Computed values

Q: What does DFT-r2SCAN give for Pb₄GaTaO₈ (Cmmm) (at 4 GPa)?
A: The longest Pb bond length in the first coordination shell is 2.764 angstrom and the volumetric change is -2.666 %.

Q: What does DFT-r2SCAN give for BaPbNCl (Pmm2) (at 1.5 GPa)?
A: The longest Pb bond length in the first coordination shell is 2.312 angstrom and the volumetric change is -3.848 %.

Q: What does HSE06+D3 give for beta-plumbous oxide (at 1 GPa)?
A: The longest Pb bond length in the first coordination shell is 2.455 angstrom and the volumetric change is -4.867 %.

Task: estimate the DFT-HSE06 result for caesium lead bromide (Cmcm) (+1% uniaxial strain along [100]).
Answer: longest Pb bond length in the first coordination shell 3.080 angstrom and mean transverse strain ε_trans -0.301 %

Task: estimate the r²SCAN+rVV10 result for PbSnSe₂ (Amm2) (+2% uniaxial strain along [010]).
Answer: longest Pb bond length in the first coordination shell 3.066 angstrom and mean transverse strain ε_trans -0.574 %

Task: estimate the DFT-PBEsol result for Pb2BiTaO6 (C2/m) (-3% biaxial strain in the (100) plane).
Answer: longest Pb bond length in the first coordination shell 2.554 angstrom and out-of-plane strain normal to (100) 2.570 %

Task: estimate the DFT-r2SCAN result for Ag2HgPbS2Te2 (C2) (+1% uniaxial strain along [010]).
Answer: longest Pb bond length in the first coordination shell 2.899 angstrom and mean transverse strain ε_trans -0.418 %

Task: estimate the DFT-r2SCAN result for Pb₄Zn₂Se₃Te₃ (C2/m) (at 3 GPa).
Answer: longest Pb bond length in the first coordination shell 3.284 angstrom and volumetric change -9.124 %

Task: estimate the DFT-HSE06 result for BaZrPbO₅ (C2/c) (-1% biaxial strain in the (100) plane).
Answer: longest Pb bond length in the first coordination shell 2.042 angstrom and out-of-plane strain normal to (100) 0.345 %

Task: estimate the DFT-r2SCAN result for Cs₄Pb₄I₃Cl₉ (Pm) (+3% biaxial strain in the (100) plane).
Answer: longest Pb bond length in the first coordination shell 3.466 angstrom and out-of-plane strain normal to (100) -3.075 %

Q: What does DFT-HSE06 give for Pb5HgS6 (C2/m) (-1.6% biaxial strain in the (001) plane)?
A: The longest Pb bond length in the first coordination shell is 3.131 angstrom and the out-of-plane strain normal to (001) is 1.688 %.

Task: estimate the DFT-r2SCAN result for Pb₂CdSnSe₂S₂ (Pm) (+1.6% biaxial strain in the (100) plane).
Answer: longest Pb bond length in the first coordination shell 3.343 angstrom and out-of-plane strain normal to (100) -1.280 %

Q: What does DFT-HSE06 give for Pb₃SnS₂Se₂ (Pmm2) (+1.5% uniaxial strain along [100])?
A: The longest Pb bond length in the first coordination shell is 3.180 angstrom.

Task: estimate the DFT-r2SCAN result for Sn₂Pb₇Si (Cm) (at 2 GPa).
Answer: longest Pb bond length in the first coordination shell 2.976 angstrom and volumetric change -5.270 %

Task: estimate the DFT-HSE06 result for Pb₂Zn₂S₃Te (Amm2).
Answer: longest Pb bond length in the first coordination shell 3.397 angstrom

Q: What does DFT-HSE06 give for PbTi₂SnO₆ (Amm2) (-0.5% uniaxial strain along [100])?
A: The longest Pb bond length in the first coordination shell is 2.704 angstrom and the mean transverse strain ε_trans is 0.269 %.

Q: What does DFT-r2SCAN give for ZrZnPbAl (Pmmm) (-0.8% biaxial strain in the (001) plane)?
A: The longest Pb bond length in the first coordination shell is 3.072 angstrom and the out-of-plane strain normal to (001) is 0.938 %.